Task: estimate the HSE06 result for orthorhombic InLaO3 [No. 62].
Answer: calculated bandgap energy 4.35 eV

Q: What does HSEsol give for ScRhTe [F-43m]?
A: The calculated bandgap energy is 1.01 eV.

Q: What does HSE12s give for the (110) surface of Ag2CuIn4 [C2/m] (12.2 Å film)?
A: The calculated bandgap energy is 0.00 eV.

Task: estimate the r2SCAN result for Au3In2Sn [P21/m].
Answer: calculated bandgap energy 0.00 eV

Q: What does HISS give for V2HfO6 [No. 12]?
A: The calculated bandgap energy is 4.05 eV.

Task: estimate the PBEsol result for the (11-20) surface of Nb2CuCS2 [P3m1] (10.0 Å film).
Answer: calculated bandgap energy 0.00 eV

Task: estimate the r2SCAN result for the (110) surface of SrLa2 [I4/mmm] (13.2 Å film).
Answer: calculated bandgap energy 0.00 eV

Task: estimate the HSE06 result for CaTi2WO8 [C2/m].
Answer: calculated bandgap energy 3.54 eV

Q: What does HISS+SOC give for the PtSnO4(010) surface [No. 65] (9.9 Å slab)?
A: The calculated bandgap energy is 1.19 eV.

Task: estimate the LDA result for the (110) surface of PdAl [P213] (13.7 Å film).
Answer: calculated bandgap energy 0.00 eV

Q: What does HSEsol give for B2 RuV [No. 221]?
A: The calculated bandgap energy is 0.00 eV.
Experimentally, it has a band gap of 0 eV (CsCl type, a metal, no gap).

Q: What does HSE06 give for the Co2TaB4(001) surface [No. 71] (6.2 Å slab)?
A: The calculated bandgap energy is 0.00 eV.